DFT results

MgLa₂Y (No. 119); r²SCAN; ΔH_f: 0.0 eV atom⁻¹